{"compound": "GaNi4Zr2Sb", "space_group": "P-3m1", "system": "+1% uniaxial strain along [1-100]", "method": "MACE-MPA-0 (machine-learned potential)", "strain energy E_s [meV atom⁻¹]": 0.869, "uniaxial stress (+ tensile, − compressive) [GPa]": 1.804}
{"compound": "Cr2NiSn3", "space_group": "Cmmm", "method": "PET-OMat-S (machine-learned potential)", "remark": "doubtful: the cell is unstable against strain in DFT", "G_H [GPa]": 41.75, "E_VRH [GPa]": 100.7, "ν_VRH": 0.206, "longitudinal wave velocity of the polycrystalline aggregate [km s⁻¹]": 3.863, "isotropic aggregate V_S [km s⁻¹]": 2.350, "Debye characteristic temperature from elastic data [K]": 289.7}
{"compound": "Hg4Sr2Ba", "space_group": "Immm", "method": "DFT-r2SCAN", "density of electronic states g(E) within roughly 0.2 eV on either side of the Fermi level [states/eV per atom]": 0.758}
{"compound": "Au3Co3Fe", "space_group": "Cm", "method": "DFT-PBEsol", "formation energy [eV per atom]": 0.16}
{"compound": "Zr3S2Te4", "space_group": "P3m1", "method": "SevenNet-l3i5 (machine-learned potential)", "remark": "doubtful: it includes the strain energy of another functional's geometry", "formation energy [eV per atom]": -1.09}
{"compound": "AlTi4SiC2", "space_group": "P-6m2", "method": "PET-OMat-S (machine-learned potential)", "formation energy [eV per atom]": -0.78}
{"compound": "ZnGaF5", "space_group": "Immm", "method": "DFT-PBEsol", "formation energy [eV per atom]": -2.40}
{"compound": "AgScMg2", "space_group": "I4/mmm", "method": "DFT-PBEsol", "density of electronic states g(E) within roughly 0.2 eV on either side of the Fermi level [states/eV per atom]": 0.535}